Within r²SCAN+rVV10, 1L WSSe (Se side down)/NbS2 is found to have a work per unit area to rigidly separate the interface of 0.347 J/m^2, an interlayer distance of 3.30 Å, a contact work function of 6.29 eV and a vacuum-level shift ΔE_vac upon sheet adsorption of -0.316 eV. 1L MoSSe (Se side down)/Nb2CS2 was studied in r²SCAN+rVV10, where its work per unit area to rigidly separate the interface equals 0.375 J/m^2, its interlayer distance equals 3.20 Å, its contact work function equals 5.78 eV and its vacuum-level shift ΔE_vac upon sheet adsorption equals 0.316 eV.